First-principles data

Within r²SCAN ΔSCF on r²SCAN+rVV10 geometries, a surface Mo atom (bonded to 10 Mo, and to I of the adsorbate; level with the adsorbate-free surface's top heavy atom; one of 3 alike) beside reacted EtI (split into C2H5 (on Mo) and I (on Mo)) on bare (110)-oriented molybdenum surface (adsorption density 0.89 nm⁻²) (remark: its lab check passed, but had no case like this; other products may be lower) is found to have a Mo 3d5/2 BE (vs. EF, one-point calibration to experiment) of 227.67 eV, a XPS chemical shift of Mo 3d5/2 from the substrate component of -0.23 eV, a Mo 3d5/2 BE shift from the substrate line (initial-state part only) of -0.08 eV and a final-state (screening) contribution to the Mo 3d5/2 binding energy shift from the substrate line of -0.15 eV.